crystal & space group & case & functional & remark & result \\
\hline
Zr₅TiN₆ & P3̄m1 & Ti_Zr (q = 0) (site 1 of 3), pure-element reservoirs, 36-atom supercell & r²SCAN & - & E_form 0.29 eV \\
TiTa₂Nb₃C₃ & R3 & Nᵢ (q = 0), 36 atoms per supercell & HSE & - & DOS within ~0.4 eV of E_F 0.299 states/eV per atom \\
alpha-nickel(II) molybdate & C2/m & Sb_Ni (site 2 of 2), 1 out of 4 & r2SCAN+rVV10 & - & substitution energy E_sub 2.48 eV \\
VCr₂Mn & I4/mmm & Co_Mn, 1 out of 8 & GGA-PBEsol & - & DOS within ~0.4 eV of E_F 0.823 states/eV per atom; spin polarisation near the Fermi level 7.48 %; net spin magnetic moment per cell 1.338 μ_B; largest atomic spin magnetic moment 0.965 μ_B \\
Pt2SSe2Te & P21 & sheet, 3 layers & r2SCAN+rVV10 & - & direction-averaged hole mass m_h (harmonic mean) 0.808 m_0 \\
Cd₂OTe & I4̄2d & (110) surface plane, 8.2 Å slab & DFT-LDA & - & electron affinity 4.91 eV \\
Rh₂Pt & P3̄m1 & - & optB88-vdW & - & DOS within ~0.4 eV of E_F 1.553 states/eV per atom \\
MoNiAs & P-62m & (10-10) surface, 5.2 Å film & HSE & doubtful: it includes the strain energy of another functional's geometry & surface energy 1.95 J/m2 \\
BaCoTe2O8 & C2/m & (100) surface, 12.7 Å film & HSE & - & electron affinity 4.62 eV \\
GeCu₂O₄ & C2/c & Pb_Ge, 1 out of 4 & r²SCAN & - & a-axis lattice constant 7.996 angstrom; unit-cell parameter b 7.959 angstrom; length of lattice vector c 6.367 angstrom; doped-site bond distance d_avg, averaged over the 4 nearest neighbours 2.102 angstrom; atomic volume change ΔΩ/Ω_0 3.998 % \\
Ga₃BNAs₃ & Cm & (010) surface plane, 5.5 Å slab & GGA-PBEsol & - & electron affinity 4.91 eV \\
Sc₃Se & Pnma & V_Se (q = 0), 32 atoms per supercell & DFT-LDA & - & DOS within ~0.4 eV of E_F 1.236 states/eV per atom \\
SrScCuTe₃ & Cmcm & - & r2SCAN+rVV10 & - & electron effective mass 0.62 m_0 \\
Au₄In₄Bi₃Sb & Cm & Inᵢ (q = 0), 36 atoms per supercell & GGA-PBEsol & - & maximum host-atom displacement Δr_max 2.818 angstrom \\
Li₂MnF₅ & C2/c & Liᵢ (q = 0), pure-element reservoirs, 32-atom supercell & GGA-PBEsol & - & E_form -2.31 eV \\
W3GeSi5 & - & (110) film, about 9 Å thick, with Pt for the outermost Ge & r²SCAN & - & work function Φ 4.58 eV \\